First-principles data

Cd5PoS4 in No. 119
functional: r²SCAN+rVV10
ΔE_f: -0.66 eV/atom